Calculated properties

NaCoMoO4(OH) (Cc) / r²SCAN+U / volume 12.4 Å³/atom
orthorhombic bismuth tellurobromide (Pnma) / r²SCAN+rVV10 / density 6.87 g/cm³ / energy above competing phases 28 meV/atom / cohesive energy 2.70 eV/atom; vs experiment: BiTeBr (P3m1): density = 6.65 g/cm³ (experimental density)
rhombohedral MgN2Ti4 (R3m) / r2SCAN / formation energy -1.18 eV/atom
rhombohedral ClSTa (R3m) / r²SCAN+rVV10 / formation energy -1.37 eV/atom
tetragonal Al5Ga4Pu3 (P4/mmm) / r2SCAN / density 8.22 g/cm³ / cohesive energy 3.67 eV/atom / states at Fermi level 0.72 per eV per atom
α-rubidium azide / HSE06 / theoretical least direct gap 5.54 eV
hexagonal lanthanum oxide / r2SCAN / density 6.58 g/cm³; vs experiment: density = 6.51 g/cm³ (theoretical full density)
tetragonal B2FeW2 (P4/mbm) / PBEsol / formation energy -0.43 eV/atom
orthorhombic ordered Hf0.375Zr0.625SiO4 (C222) / evGW0 / theoretical band gap 7.80 eV
BaCu2Cl6 (P21) / r²SCAN+rVV10 / formation energy -1.48 eV/atom
tetragonal AcBa2BiO6 (I4/m) / r2SCAN / formation energy -2.55 eV/atom
orthorhombic BaCaI3 (Cmc21) / r²SCAN+rVV10 / mass that the first step gives off as I 22.7 %